Simulation summary

crystal; symmetry; case; theory; remark; result
tetragonal KLi4CuO2Se; P4/mmm; -; HSE06; -; formation energy from the elements -1.3 eV per atom
cubic MgIrPtZn; F-43m; -; LDA; -; V/N 14 A^3/atom
hexagonal PtSn; -; -; PBEsol; -; lowest optical phonon frequency at Γ (imaginary shown as negative) 76.83 cm-1
trigonal In2GeSTe2; P3m1; -; LDA; doubtful: it relaxed to a cell whose proportions differ from the given one's by over 8%; V/N 25 A^3/atom
monoclinic Ti2TaVC4; P2/m; -; optB88-vdW; -; electronic density of states near the Fermi level (within about 0.2 eV) 0.394 states/eV per atom
Al2TeSe4; I4/m; -; HSE06; -; calculated band gap 2.2 eV
trigonal Mg2LaAs2; P-3m1; -; LDA; -; lowest optical phonon frequency at Γ (imaginary shown as negative) 120.9 cm-1
orthorhombic MgSnPBi; I212121; -; PET-OMAD-S (machine-learned potential); -; bulk modulus K 41 GPa
hexagonal V2Nb3N5; P-6m2; -; WC; -; calculated band gap 0.0 eV
ScGe2SbSe4S; Cm; -; HSE12+SOC; doubtful: the cell and its end members may not have kept one structure; ΔE_mix vs. Cm ScGe2SbSe5 and Cm ScGe2SbS5 1.074 meV/atom
hexagonal LuHAt2; P63/mmc; under 2 GPa pressure; HSE06+D3; -; "lattice parameter a 3.931 angstrom; c-axis length 15.33 angstrom; volumetric mass density 9.646 g/cm3; average nearest-neighbor distance 2.699 angstrom; shortest H–neighbor distance in the first coordination shell 2.270 angstrom; maximum first-shell bond length around hydrogen 2.270 angstrom"
TaNiGe2; P4/mmm; -; PBEsol; -; "electronic density of states near the Fermi level (within about 0.2 eV) 1.055 states/eV per atom; mean magnitude of the group velocity on the Fermi surface 3.033 10⁵ m/s; Drude plasma energy ħω_p averaged over directions 5.283 eV; Drude plasma frequency for light polarized in the basal plane 5.965 eV; c-axis unscreened plasma energy 3.546 eV; bulk resistivity × MFP, directional mean 8.116 10⁻¹⁶ Ω m²"